Relaxed structures from a DFT study of a free-standing 0.36 nm thick (101) film of Os2Al3 (I4/mmm); 6 atomic layers, both faces Al-terminated and cut 0.59 Å above the next Al layer

They can include metastable forms, forms that only their symmetry keeps from distorting, and reference structures, such as a clean host or a free molecule. Many lattices were held, and may come from another functional.

A film (4 Al and 2 Os atoms), relaxed in PBEsol:
6
Lattice="3.1061 0 0 1.5531 7.2484 0 0 0 18" pbc="T T F"
Al 3.106 0.149 7.738
Al 3.106 3.696 8.015
Os 1.553 1.883 8.795
Os 3.106 6.031 9.205
Al 1.553 4.217 9.985
Al 3.106 0.516 10.262

A film (4 Al and 2 Os atoms), relaxed in r2SCAN:
6
Lattice="3.1061 0 0 1.5531 7.2484 0 0 0 18" pbc="T T F"
Al 3.106 0.145 7.745
Al 3.106 3.69 8.027
Os 1.553 1.881 8.789
Os 3.106 6.033 9.211
Al 1.553 4.224 9.973
Al 3.106 0.521 10.255
